First-principles data

EV93 gives a (010) slab of Sr6SeTe5 (space group C2/m) (13.9 Å thick layer) an electron affinity of 2.09 eV.
HSE predicts that a (100) slab of Zn7Al (space group I4/mmm) (5.8 Å thick layer) has a work function of 4.29 eV.
HSE predicts that a (001) surface slab of Pt3AgCu8 (approximately 13 Å thick, {111} in cubic notation, with iridium replacing the outermost copper) has a calculated band gap of 0.00 eV.
r²SCAN gives Cr substituting for Ta in Ta2SnO6 (space group C2/c) (1 in 8) a lattice constant a of 17.02 Å, a lattice constant b of 4.852 Å, a lattice constant c of 5.528 Å, a mean distance from the doped site to its 6 nearest neighbours of 1.954 Å and a change in volume per atom of -2.322 %.
mBEEF gives a (10-11) slab of HfFe6Sn6 (space group P6/mmm) (12.2 Å thick layer) (remark: not the ground state) a magnetic moment of 1.14 μB per atom.
GGA-PBEsol predicts that TiCrMnAl (space group F-43m) has an elastic Debye temperature of 536.0 K.
optB88-vdW gives Sc substituting for Al (site 1 of 2) in D022 TiAl3 (space group I4/mmm) (1 in 27) (remark: doubtful: it includes the strain energy of another functional's geometry) a substitution energy of 0.37 eV.
r²SCAN predicts that a (010) slab of RbSr2TaO5 (space group Immm) (12.5 Å thick layer) has an ionization energy of 5.03 eV.
r²SCAN gives neutral carbon in an interstitial position in CoPt6Sn (space group P4/mmm) (32-site supercell) a largest shift of a host atom of 0.286 Å.
GGA-PBEsol gives Nb4WGe3 (space group I4/mcm) a volume of 16.0 Å³ per atom.
GGA-PBEsol gives a neutral Ge vacancy (next to 3 Ge, 3 Nb, 2 Si and 2 Ti) in TiSiNbGe3 (space group C2) (36-atom cell, from the pure elements) a formation energy of 1.95 eV.
GGA-PBEsol gives the (110) surface of CoAg3Zn4 (space group P4/mmm) (4.0 Å film) a surface energy of 1.26 J/m².